Simulation summary

Q: What does r²SCAN give for the yttrium rhodium germanide Y4Rh7Ge6 (Cmmm, orthorhombic)?
A: The density is 8.60 g/cm3, the E_compound − E_competing phases is 91 meV per atom, the E_coh is 5.49 eV per atom and the electronic DOS g(EF) is 0.49 per eV per atom.

Task: estimate the r2SCAN+U result for the lithium nickel oxide LiNiO2 (C2/c, monoclinic).
Answer: density 4.86 g/cm3
In the lab, LiNiO2 (R-3m) shows a density of 4.78 g/cm³.

Task: estimate the r2SCAN+rVV10 result for HfRu2Te6 (R-3m).
Answer: density 7.70 g/cm3, E_compound − E_competing phases 237 meV per atom, E_coh 4.26 eV per atom and electronic DOS g(EF) 0.76 per eV per atom

Task: estimate the r2SCAN+U result for the beryllium cobalt aluminum oxide BeCoAlO4 (Pnma, orthorhombic).
Answer: density 4.64 g/cm3 and E_compound − E_competing phases -10 meV per atom

Task: estimate the r²SCAN result for the Fe-Ru compound FeRu (P6_3/mmc, hexagonal).
Answer: density 10.09 g/cm3, E_compound − E_competing phases 205 meV per atom, E_coh 5.28 eV per atom and electronic DOS g(EF) 1.00 per eV per atom

Q: What does r²SCAN give for InGaO (P21/c)?
A: The density is 5.78 g/cm3, the E_coh is 3.87 eV per atom and the electronic DOS g(EF) is 0.08 per eV per atom.

Q: What does r2SCAN+rVV10 give for the lanthanum titanium arsenide La12Ti12As25 (P3, trigonal) (NSP calculation)?
A: The density is 5.90 g/cm3, the E_coh is 5.13 eV per atom and the electronic DOS g(EF) is 0.475 per eV per atom.

Q: What does r²SCAN give for Ca2ZrO3 (Pm)?
A: The density is 4.27 g/cm3, the E_compound − E_competing phases is 49 meV per atom and the electronic DOS g(EF) is 0.10 per eV per atom.

Q: What does r²SCAN give for the potassium lithium tin nitride K4LiSn2N3 (P1, triclinic)?
A: The density is 2.64 g/cm3, the E_compound − E_competing phases is 61 meV per atom, the E_coh is 2.82 eV per atom and the electronic DOS g(EF) is 0.13 per eV per atom.

Q: What does r²SCAN give for the technetium cobalt silicide TcCoSi2 (P2_1, monoclinic) (NSP calculation)?
A: The density is 7.30 g/cm3, the E_coh is 5.53 eV per atom and the electronic DOS g(EF) is 0.559 per eV per atom.

Q: What does r2SCAN+rVV10 give for the hafnium molybdenum oxide HfMoO5 (P2_1/c, monoclinic)?
A: The density is 6.21 g/cm3, the E_compound − E_competing phases is 22 meV per atom and the E_coh is 6.68 eV per atom.

Q: What does r²SCAN give for the barium ruthenium oxide Ba2Ru2O7 (Ima2, orthorhombic)?
A: The density is 6.31 g/cm3, the E_compound − E_competing phases is 91 meV per atom and the E_coh is 5.18 eV per atom.

Q: What does r²SCAN give for the Nb-Mo-Sn compound NbMoSn2 (P2/c, monoclinic)?
A: The density is 8.42 g/cm3, the E_compound − E_competing phases is 77 meV per atom, the E_coh is 4.66 eV per atom and the electronic DOS g(EF) is 0.44 per eV per atom.

Q: What does r²SCAN give for the scandium zirconium nitride ScZr3N5 (Cm, monoclinic)?
A: The density is 5.37 g/cm3 and the E_coh is 6.84 eV per atom.

Q: What does r²SCAN give for Mg2MnWN4 (P21/m)?
A: The density is 7.48 g/cm3, the E_coh is 5.06 eV per atom and the electronic DOS g(EF) is 0.135 per eV per atom.

Task: estimate the r2SCAN+rVV10 result for Bi4Te5 (P-3m1).
Answer: density 7.77 g/cm3, E_compound − E_competing phases -1 meV per atom, E_coh 2.77 eV per atom and electronic DOS g(EF) 0.01 per eV per atom

Q: What does r2SCAN+U give for NiAu2ZrO4 (Pm)?
A: The density is 9.67 g/cm3, the E_compound − E_competing phases is 94 meV per atom and the electronic DOS g(EF) is 0.28 per eV per atom.

Task: estimate the r²SCAN result for K2Ba2SCl4 (Pm, monoclinic).
Answer: density 3.03 g/cm3, E_compound − E_competing phases 34 meV per atom and E_coh 4.03 eV per atom

Q: What does r2SCAN+rVV10 give for the chromium hafnium vanadium telluride Cr3HfV2Te6 (P-31m, trigonal)?
A: The density is 7.04 g/cm3, the E_compound − E_competing phases is 103 meV per atom, the E_coh is 4.04 eV per atom and the electronic DOS g(EF) is 0.28 per eV per atom.

Task: estimate the r2SCAN+rVV10 result for AgInZrTe4 (P4122).
Answer: density 6.20 g/cm3, E_compound − E_competing phases 75 meV per atom and E_coh 3.68 eV per atom

Q: What does r²SCAN give for La2CuSiN4 (P1, triclinic)?
A: The density is 5.94 g/cm3, the E_compound − E_competing phases is 117 meV per atom, the E_coh is 5.58 eV per atom and the electronic DOS g(EF) is 0.05 per eV per atom.

Task: estimate the r²SCAN result for the yttrium gallium nitride Y4GaN5 (P2/m, monoclinic).
Answer: density 5.78 g/cm3, E_compound − E_competing phases 118 meV per atom and E_coh 5.91 eV per atom

Q: What does r²SCAN give for the Zr-Ta-Fe-Co compound ZrTa3Fe7Co (P3m1, trigonal)?
A: The density is 10.87 g/cm3, the E_compound − E_competing phases is 41 meV per atom, the E_coh is 5.68 eV per atom and the electronic DOS g(EF) is 0.86 per eV per atom.

Q: What does r2SCAN+rVV10 give for GeTa2O7 (Ibam, orthorhombic)?
A: The density is 6.81 g/cm3, the E_compound − E_competing phases is 94 meV per atom and the E_coh is 6.74 eV per atom.

Task: estimate the r2SCAN+rVV10 result for SbSiTe4 (P-1, triclinic).
Answer: density 5.47 g/cm3, E_compound − E_competing phases 31 meV per atom, E_coh 3.02 eV per atom and electronic DOS g(EF) 0.06 per eV per atom

Task: estimate the r2SCAN+U+rVV10 result for Cr2Ge3O10 (Cm, monoclinic).
Answer: density 5.72 g/cm3 and E_compound − E_competing phases 24 meV per atom

Task: estimate the r2SCAN+U result for CaCu3HfTc3O12 (P1, triclinic).
Answer: density 6.45 g/cm3 and E_compound − E_competing phases 120 meV per atom

Task: estimate the r2SCAN+rVV10 result for ScVAsSe2 (P2/m).
Answer: density 5.22 g/cm3, E_compound − E_competing phases 84 meV per atom, E_coh 4.78 eV per atom and electronic DOS g(EF) 0.17 per eV per atom

Q: What does r²SCAN give for the Y-Fe-Os-Be compound Y2Fe8Os3Be6 (R-3m, rhombohedral)?
A: The density is 8.28 g/cm3, the E_compound − E_competing phases is 136 meV per atom, the E_coh is 4.95 eV per atom and the electronic DOS g(EF) is 0.56 per eV per atom.

Q: What does r2SCAN+rVV10 give for KNbMoO6 (Cc)?
A: The density is 3.80 g/cm3, the E_compound − E_competing phases is 19 meV per atom and the E_coh is 5.91 eV per atom.

Q: What does r2SCAN+rVV10 give for GaBAs2 (I-42d, tetragonal)?
A: The density is 5.44 g/cm3, the E_compound − E_competing phases is 105 meV per atom and the E_coh is 4.04 eV per atom.

Q: What does r²SCAN give for the magnesium titanium oxide Mg3TiO5 (P6_3/mmc, hexagonal)?
A: The density is 3.57 g/cm3, the E_compound − E_competing phases is 212 meV per atom and the E_coh is 5.58 eV per atom.